DFT results

bare Si(100), with buckled dimers (p(2×2)), reaction ZrCl4 → ZrCl3* + Cl* (dissociative adsorption), slab area 1.18 nm² per cell / RPBE//r²SCAN+rVV10 (remark: not checked against measurements) / ΔE_ads of the pre-reaction complex (negative when bound) -0.46 eV / reaction energy relative to the separated reactants -0.67 eV / reaction energy (from the separated reactants to the product, at the best site found) -1.00 eV
cubic AlSb, vacant Sb lattice site, q = +3, without phonon-carrier scattering / HSE06 (partly with r²SCAN force constants) + T-matrix and Boltzmann transport (remark: the same calculation in r2SCAN missed its lab check on dopants that give free carriers; the defect's scattering is probably a little low; rough, as it's largely extrapolated to long waves; a lower structure may have been missed; this charge state may not be the stable one) / phonon thermal conductivity at 300 K and a defect density of 1 × 10²¹ cm⁻³ 4.07 W m⁻¹ K⁻¹
non-crystalline SiO2 carrying 4.1 OH per nm² of surface, F atom (bonded to O of the surface) of reacted F2 (split into F (on Si) and FHO (with OH from the slab, with no bond to the surface)), coverage = 0.69/nm2 / r²SCAN ΔSCF on r²SCAN+rVV10 geometries (remark: its lab check passed, but had no case like this; one small patch, and a learned potential made the glass; the surface is metastable, as it has a lower form; other products may be lower; less sure, as electrons probably drifted into a level that the hole pulls down) / F 1s binding energy (referenced to the vacuum level of the adsorbate-free surface, calibrated to one measured line) 692.82 eV
hexagonal La2O3 (space group P-3m1, trigonal), antimony hopping between interstitial positions, path: the lowest for long-range travel within one plane, charge -1 / r2SCAN (remark: not checked against measurements) / diffusion barrier at -1.5% volume change under isotropic (hydrostatic) strain 0.192 eV / Em at -2% biaxial (001) in-plane strain 0.053 eV / Em at +2% biaxial (001) in-plane strain 0.133 eV / diffusion barrier for the most favourable orientation under uniaxial [100] loading, strain -1% 0.281 eV / diffusion barrier for the most favourable orientation under uniaxial [100] loading, strain +1% 0.188 eV
amorphous In-Ga-Zn oxide (In:Ga:Zn = 3:2:1), Ga atom (bonded to 4 O; 3.86 Å from the defect) at interstitial H (charge -1; as a hydroxyl; nearest metals Zn at 2.6 Å, Ga at 2.6 Å, In at 2.8 Å, Ga at 2.9 Å and Zn at 3.3 Å) / HSE06 on r²SCAN geometries (remark: such values missed their lab check; a learned potential made the glass; metals trap two of the electrons, and in HSE06 such forms are almost never as stable as charge +1; includes a lasting rearrangement of the glass) / ⁷¹Ga quadrupolar coupling constant C_Q 14.6 MHz
Mn solute at the Σ13 (510)/[001] symmetrical tilt grain boundary of fcc Cu, A = 0.98 nm² per solute / PBEsol (remark: only its sign in r2SCAN was checked against measurements) / free-surface minus interface segregation energy per solute atom (Rice-Wang, negative = embrittling), with the most stable site on either fracture surface 0.50 eV
gas-phase dissociation MoO2Et⁺ → Mo(O)Et + O⁺ / ωB97M-V//ωB97X-D3(BJ) (remark: not checked against measurements) / energy change on dissociation at 0 K 12.17 eV
non-crystalline Al2SiO5, reaction Si-O + H2O → Si-OH + H-O of one molecule with one Si-O bond, attack at Si with 4 O nearest neighbors, breaking a typical 1.66 Å bond to O, which has 1 Si and 2 Al neighbors and bond angles of 106° and 116° with that bond / r²SCAN on r²SCAN+rVV10 geometries (remark: barely checked against measurements; a learned potential made the glass; other bonds change too; probably about 0.2 eV too low, to judge by coupled cluster on molecules; the search is unsure in glasses with a metal; the highest of 2 saddles; includes the molecule's move from another atom, where it may react more easily; the attacked bond doesn't fully break; a higher saddle may lie on the way) / barrier height from the molecule's lowest-energy configuration adjacent to the bond 2.18 eV